| Compound | Symmetry | Case | Functional | Result |
|---|---|---|---|---|
| SnPbTl2Te4 | I-42m | - | r2SCAN+rVV10 | density 7.60 g/cm³; energy above competing phases 24 meV/atom; cohesive energy 3.00 eV/atom |
| MgAl2B6 | P6/mmm | no spin | PBE | formation energy -0.1 eV/atom |
| Ga2CoMn4V | R3m | - | r2SCAN | formation energy -0.2 eV/atom |
| ZrU2B2N3 | Cmmm | - | r2SCAN | magnetic moment 0.0 μB/atom |
| GaZnSc2 | Fm-3m | pair: Ga Zn | PET-MAD, in a cluster expansion on structures that the potential relaxed and DFT didn't | disordering temperature by a learned potential's cluster expansion 200 K; temperature of full disorder by a learned potential's cluster expansion 220 K; share of antisites at 1000 K by a learned potential's cluster expansion 50 %; ordering energy by a learned potential's cluster expansion 10 meV per atom |
| AgLiGeO3 | P2_1 | - | PBE | magnetic moment 0.0 μB/atom |
| ZrHfN3 | C2/m | - | PBEsol, Reuss's bound at 300 K | Reuss bulk modulus at 300 K by PBEsol 207 GPa |
| AgCs4Cl5 | Amm2 | - | HSE06 | computed band gap 4.2 eV |
| pyrite-type ZnSe2 | Pa-3 | - | r2SCANh | computed least direct gap 1.98 eV; density 5.93 g/cm³; energy above competing phases 134 meV/atom |
| Cs3LiNi2O4 | I4/mmm | - | r2SCAN | largest atomic moment 1.30 μB; magnetisation 0.00 T; lead of parallel spins over the best other order -3 meV per magnetic atom |
| ordered Cs0.25K0.5Li0.25Sn | Cmcm | - | r2SCAN | formation energy -0.4 eV/atom |
| PaI3 | P6_3/mmc | - | r2SCAN+rVV10 | magnetic moment 0.0 μB/atom |